monoclinic HfO2 in P21/c, Pd on Hf's site, charge +2, spin 1, about C1 symmetry, nucleus: O with 3 Hf at 2.06 to 2.12 Å, 4.68 Å from the atom with the most spin by hybrid DFT (HSE06) → ¹⁷O principal hyperfine coupling constant (smallest in magnitude) 1.11 MHz, ¹⁷O principal hyperfine coupling constant (middle by magnitude) 1.38 MHz, ¹⁷O principal hyperfine coupling constant (largest in magnitude) -22.1 MHz, core-polarization contribution to the ¹⁷O isotropic hyperfine coupling constant 6.59 MHz
one In atom on free-standing pristine monolayer 1H-WSe2, at 2% biaxial tension by r2SCAN+rVV10 (remark: not checked against measurements) → barrier to cross the sheet from its landing position 4.45 eV
wurtzite AlN in P63mc, aluminum–nitrogen divacancy (V_Al–V_N), overall spin moment 1 μB when the defect charge is +1, 0 μB when it is 0, metastable arrangement when it is 0 by HISS (remark: such values missed their lab check) → photoluminescence linewidth at 0 K for recombination of a conduction-band electron with the defect in charge state +1 0.61 eV, FWHM at 0 K of the luminescence from hole capture by a centre of charge 0 0.58 eV
amorphous Si3N4 slab bearing 4.3 NH2 and 4.3 NH per square nanometer of surface, etch step (*N)SiF3 + HCl(g) → *NH + SiClF3(g) (HCl breaking the last Si-N back bond; once the site has reacted with 2 HF), four-coordinate Si site, Si-F = 1.58/1.58/1.58 Å and Si-N = 1.67 Å in the initial state, 1.67 Å bond dissociates, 1.16 nm² periodic cell by r2SCAN+rVV10 (remark: not checked against measurements; a proton is already shared or passed in the adsorbed state; one patch of a glass that a learned potential made; one site of one small amorphous model; the surface is metastable, as it has a lower form) → E_ads of the reactant (negative if bound) -1.09 eV
amorphous phase of In-Ga-Zn-O with 1:2:1 cation stoichiometry, Zn atom (neighbours O at 2.01, 2.02, 2.03 and 2.07 Å; nearest metal Ga at 2.73 Å; 2.53 Å from the defect) at an O vacancy holding one H (charge 0; as H on metal; the missing O was bonded to 2 Ga and 1 Zn; nearest metals Ga at 1.7 Å, Ga at 1.9 Å, Zn at 2.6 Å, Ga at 3.0 Å and Ga at 3.2 Å) by HSE06 on r2SCAN geometries (remark: a learned potential made the glass; it may ionize in a larger cell; this form is never the stable one in HSE06) → Ns↑ − Ns↓ in the atom's PAW sphere 0.022 electrons, p spin population ρp inside the atom's PAW sphere 0.022 electrons, net spin of d character in the atom's projector augmented-wave sphere 0.016 electrons
RuTi in Pm-3m, Si at the Ru position (Si_Ru), chemical-potential range limited by precipitation of the pure elements or by vacancies forming spontaneously, without other compounds as competing phases by DFT (r2SCAN) (remark: not checked against measurements) → defect formation energy of dissolved Si, Ru-rich chemical potentials, bulk Si reference 1.07 eV, defect formation energy of dissolved Si, Ti-rich chemical potentials, bulk Si reference -0.63 eV
an extra Ge atom in amorphous Zr2Al2O7, charge +3, Fermi level at mid-gap, mean over cells' lowest sites by PBEsol on r2SCAN geometries (remark: not checked against measurements; a learned potential made the glass) → solution energy referenced to bulk Ge 1.76 eV, dissolution energy with respect to a free Ge atom -2.39 eV
RhSi in Pnma, He interstitial migration, path involves Si kick-out, forming He_Si by RPBE on rescaled r2SCAN geometries (remark: not checked against measurements) → Em (3D diffusion, without ZPE) 1.18 eV, ZPE-corrected 3D migration barrier (ZPE from r2SCAN) 1.12 eV